Computed values

an O dangling bond (backed by one Si) with added H near the interface of SiO2 on Si0.75Ge0.25(110) strained to Si (z = 5.8 Å into amorphous SiO₂, with z = 0 at interface 1) was studied in HSE06 (remark: one site in one model; a lower structure may be missing; this method missed its lab check), where its binding energy (positive if bound) relative to interstitial H 5.2 Å into the amorphous SiO2 (Fermi level at the VBM of Si0.75Ge0.25) equals 3.35 eV, its binding energy (positive if bound) relative to interstitial H 5.2 Å into the amorphous SiO2 (Fermi level at mid-gap of Si0.75Ge0.25) equals 3.35 eV and its binding energy (positive if bound) relative to interstitial H 5.2 Å into the amorphous SiO2 (Fermi level at the CBM of Si0.75Ge0.25) equals 3.35 eV. Within HSE06, an O dangling bond (backed by one Si) with added H near the interface of SiO2 on Si(110) (z = 5.8 Å into amorphous SiO₂, with z = 0 at interface 1) (remark: one site in one model; a lower structure may be missing; this method missed its lab check) is found to have a binding energy (positive if bound) relative to interstitial H 5.2 Å into the amorphous SiO2 (Fermi level at the VBM of Si) of 3.49 eV, a binding energy (positive if bound) relative to interstitial H 5.2 Å into the amorphous SiO2 (Fermi level at mid-gap of Si) of 3.49 eV and a binding energy (positive if bound) relative to interstitial H 5.2 Å into the amorphous SiO2 (Fermi level at the CBM of Si) of 3.49 eV.